DFT results

| Formula | Case | Theory | Remark | Result |
|---|---|---|---|---|
| otherwise bare Si(001)-(2×1) | reaction BH* → B* + H* (decomposition of an adsorbed fragment; the group's H moves to a surface Si atom that is bonded to its site) bridging neighbouring atoms of two dimers in one row (Si and Si), A = 2.36 nm² per surface cell | transition-state theory on RPBE//r2SCAN+rVV10 | r2SCAN+rVV10 missed its lab check on barriers; a higher saddle may lie on the way; a spin crossing wasn't calculated; a state with two lone dangling bonds may have a lower, spin-polarized form; its electronic state is in doubt; the surface rearranged as it relaxed | log10[k(400 °C)/s⁻¹] 0.4; log10[k(600 °C)/s⁻¹] 3.5; log10[k(800 °C)/s⁻¹] 5.4; log10[k(1000 °C)/s⁻¹] 6.8 |
| SiO$_{2}$(101) surface (α-cristobalite) bearing 4.9 OH/nm² as single silanols | reaction O-HfCl3* + H2O → O-HfCl2(OH)* + HCl (co-reactant's ligand exchange; following O-H* + HfCl4 → O-HfCl3* + HCl; the grafted Hf is bonded to one O and one OH of the surface), A = 1.63 nm² per surface cell | transition-state theory on RPBE//r2SCAN+rVV10 | r2SCAN+rVV10 missed its lab check on barriers; the products lie above the transition state | log10(k/s⁻¹) from the adsorbed state at 400 °C 8.0 |
| otherwise H-covered Si(001)-2×1 | reaction SiH3* + H* → SiH2* + H2(g) (elimination from an adsorbed fragment; the group's H leaves with the other site's H, and its Si atom bonds to that site) at neighbouring atoms of two dimers in one row (Ge-SiH3 and Ge-H), 2.36 nm² cell | transition-state theory on rev-vdW-DF2//r2SCAN+rVV10 | not checked against measurements | log10[k(400 °C)/s⁻¹] -2.3; log10[k(600 °C)/s⁻¹] 1.7; log10[k(800 °C)/s⁻¹] 4.2; log10[k(1000 °C)/s⁻¹] 5.9 |